revTPSS gives tetragonal IrPtCu2 (P4mm) (same cell size and shape as IrNiCu2) a density of electronic states g(E) within roughly 0.2 eV on either side of the Fermi level of 0.815 states/eV per atom and a ⟨vF⟩ of 3.822 10⁵ m/s.
LDA predicts that cubic HfRuRhIn (F-43m) has a density of electronic states g(E) within roughly 0.2 eV on either side of the Fermi level of 0.115 states/eV per atom.
optB86b-vdW predicts that tetragonal Sr2RuZnO6 (I4/m) has a density of electronic states g(E) within roughly 0.2 eV on either side of the Fermi level of 0.434 states/eV per atom, an electron spin polarization in an energy window around EF of 92.80 % and a highest spin moment of any atom of 1.248 Bohr magnetons.
HSE06 predicts that Hf2WC3 (P-3m1) has a density of electronic states g(E) within roughly 0.2 eV on either side of the Fermi level of 0.172 states/eV per atom.
vdW-DF-cx gives hexagonal YSi2 a density of electronic states g(E) within roughly 0.2 eV on either side of the Fermi level of 0.579 states/eV per atom and a ⟨vF⟩ of 6.955 10⁵ m/s.
r²SCAN gives rhombohedral Ga3Al2N4As (R3m) (remark: doubtful) a density of electronic states g(E) within roughly 0.2 eV on either side of the Fermi level of 0.130 states/eV per atom.
MS0 gives hexagonal Mg3Sc3Zn2Al (P-62m) (remark: doubtful) a density of electronic states g(E) within roughly 0.2 eV on either side of the Fermi level of 0.646 states/eV per atom.
r²SCAN+D3(BJ)-ATM+SOC gives NbZrCN (Pmm2) a density of electronic states g(E) within roughly 0.2 eV on either side of the Fermi level of 0.219 states/eV per atom.
r²SCAN+SOC gives orthorhombic Sr2PdGe (Amm2) (same cell size and shape as Ba2PdGe) a density of electronic states g(E) within roughly 0.2 eV on either side of the Fermi level of 0.536 states/eV per atom and a ⟨vF⟩ of 3.780 10⁵ m/s.
HSE06 predicts that FeCo2Ga (Fm-3m) (+0.8% biaxial strain in the (001) plane) has a density of electronic states g(E) within roughly 0.2 eV on either side of the Fermi level of 0.543 states/eV per atom, an electron spin polarization in an energy window around EF of -54.95 %, a highest spin moment of any atom of 3.259 Bohr magnetons, a ΔE vs. the undeformed cell of -0.371 meV/atom and an avg. in-plane stress (+ = tension) of 1.922 GPa.
PBEsol gives tetragonal La4Ag3Zn (P4/mmm) (pressurized to 8 GPa) a density of electronic states g(E) within roughly 0.2 eV on either side of the Fermi level of 0.938 states/eV per atom.
HSE06 gives CaRuNiSi2 (I-4m2) a density of electronic states g(E) within roughly 0.2 eV on either side of the Fermi level of 0.245 states/eV per atom.
PBEsol gives Y2Zn6Sn (P-3m1) a density of electronic states g(E) within roughly 0.2 eV on either side of the Fermi level of 0.616 states/eV per atom.
SG4 predicts that monoclinic Cu2HgSnSeTe3 (Cm) has a density of electronic states g(E) within roughly 0.2 eV on either side of the Fermi level of 0.083 states/eV per atom.
LDA predicts that CaCu4As2 (R-3m) (+4.5% shear strain between [0001] and [1-100]) has a density of electronic states g(E) within roughly 0.2 eV on either side of the Fermi level of 0.207 states/eV per atom, a ΔE vs. the undeformed cell of 2.701 meV/atom and a shear stress σs of 1.239 GPa.
WC gives tetragonal RhPt (P4/nmm) a density of electronic states g(E) within roughly 0.2 eV on either side of the Fermi level of 1.689 states/eV per atom and a ⟨vF⟩ of 3.377 10⁵ m/s.